Q: What does PBEsol give for YInGa3Al3N8 (Pm)?
A: The mixing energy relative to In$_2$Ga$_3$Al$_3$N$_8$ and Y$_2$Ga$_3$Al$_3$N$_8$ in the Pm structure is 1.208 meV/atom.